Simulation summary

Y2CuGa(110) in #123 (9.7 Å film) was studied in mBEEF, where its density of states within about 0.2 eV of the Fermi energy equals 0.725 states/eV per atom.